DFT results

We ran EAM (force field) on the Al-W-Mo compound AlWMo (space group Imm2) (at 4 GPa) and found that its volume is 16.9 Å³/atom.
We ran GGA-PBE on the Al-Mo-Co compound AlMoCo6 (space group P-6m2) (under biaxial strain of +1.6% in the (11-20) plane, other dimensions fixed) (remark: doubtful) and found that its energy relative to the unstrained cell is 8.434 meV/atom.
When Ge5Si7 (space group P3m1) (-0.5% equibiaxial strain in (10-10)) is calculated with GFN1-xTB (tight binding), the energy relative to the unstrained cell is 0.566 meV/atom and the mean in-plane stress, positive in tension is -0.786 GPa.
As measured, SrCl2 (Fm-3m) has a bulk modulus of 34.3 GPa. When fluorite-type SrCl2 (space group Fm-3m) is calculated with GGA-PBEsol, the bulk modulus is 38 GPa.